{"formula": "AgCuAlInTe4", "sg": "I-4", "xc": "rSCAN", "remark": "doubtful: it includes the strain energy of another functional's geometry", "formation energy referenced to the I-42m phases of AgCuAl₂Te₄ and AgCuIn₂Te₄ [meV atom⁻¹]": -2.795}